Computed values

## SiH3SiH2 adsorbed on Mo(321) already carrying 5.4 Si adatoms per square nanometre, periodic surface cell of 1.11 square nanometres
rev-vdW-DF2 results
remark: a bond is so stretched that an adsorbate may be little more than its pieces
shortest interfacial Si–Mo bond, adsorbate Si to surface Mo: 2.53 angstrom
shortest interfacial H–Mo bond, adsorbate H to surface Mo: 1.86 angstrom
largest Si-H bond length inside the adsorbate: 1.68 angstrom

## SiH3 adsorbed on Si-terminated Mo3Si(110) precovered with 17.7 Mo per nm², periodic surface cell of 1.35 square nanometres
rev-vdW-DF2 results
remark: an adsorbed state may be short-lived
shortest interfacial Si–Mo bond, adsorbate Si to surface Mo: 3.00 angstrom
shortest interfacial H–Mo bond, adsorbate H to surface Mo: 1.93 angstrom
largest Si-H bond length inside the adsorbate: 1.62 angstrom

## SiH2CH3 adsorbed on Si-terminated tetragonal MoSi2(112) precovered with 6.5 CH3 per nm², 1.24 nm² cell
rev-vdW-DF2 results
remark: the surface itself rearranges; the layer has a lower arrangement that the search missed; may include a further rebuilding of the surface
shortest interfacial Si–Mo bond, adsorbate Si to surface Mo: 2.54 angstrom
shortest bond from adsorbate Si to surface Si: 2.74 angstrom
shortest interfacial H–Si bond, adsorbate H to surface Si: 1.71 angstrom
adsorbate C–H bond length: 1.10 angstrom
adsorbate C–Si bond length: 1.91 angstrom
largest Si-H bond length inside the adsorbate: 1.63 angstrom